First-principles data

When NbMoMn4 (F-43m) is calculated with DFT (r2SCAN), the Nb 4d PDOS at E_F (states/eV/Nb atom) is 1.60, the Mo 4d PDOS at E_F (states/eV/Mo atom) is 0.89 and the Mn 3d PDOS at E_F (states/eV/Mn atom) is 0.91. When CrCl2F4 (C2/m) is calculated with r²SCAN+rVV10, the Cr 3d PDOS at E_F (states/eV/Cr atom) is 1.76, the Cl 3p PDOS at E_F (states/eV/Cl atom) is 0.28 and the F 2p PDOS at E_F (states/eV/F atom) is 0.21. We ran DFT (r2SCAN) on ZnCuNiCa (R3m) and found that its Ca 3d PDOS at E_F (states/eV/Ca atom) is 0.35, its Ni 3d PDOS at E_F (states/eV/Ni atom) is 0.54, its Cu 3d PDOS at E_F (states/eV/Cu atom) is 0.090 and its Zn 3d PDOS at E_F (states/eV/Zn atom) is 0.015. We ran DFT (r2SCAN) on AlPt2Sc4 (R-3m) and found that its Sc 3d PDOS at E_F (states/eV/Sc atom) is 0.76, its Pt 5d PDOS at E_F (states/eV/Pt atom) is 0.10 and its Al 3p PDOS at E_F (states/eV/Al atom) is 0.19.